First-principles data

GGA-PBE run on HgPb2SnS4 in P2/m finished: density of states within about 0.4 eV of the Fermi energy = 0.152 states/eV per atom, highest Gamma-point phonon wavenumber of the calculated cell = 228.6 cm^-1
GFN1-xTB (tight binding) run on Al4P2AsSb in #25 finished: transverse sound velocity vt of the polycrystalline aggregate = 2.869 km s⁻¹, Debye temperature from elastic constants = 340.4 K